DFT results

Compound & Space group & Functional & Remark & Result \\
\hline
Pt$_2$NiAl$_4$ & R$\bar{3}$m & PBEsol & - & mean density of states in a window of roughly ±0.2 eV centred on E$_F$ 0.407 states/eV per atom; shear modulus (VRH average) 39.85 GPa; isotropic Young's modulus in the Voigt–Reuss–Hill (VRH) scheme 110.6 GPa; elastic constant C$_{11}$ 252.9 GPa; elastic constant C$_{12}$ 138.4 GPa; elastic constant C$_{13}$ 108.3 GPa \\
MgMnRh$_2$ & Fm$\bar{3}$m & LDA (VWN) & not the ground state & net spin moment 0.9 μ_B/atom \\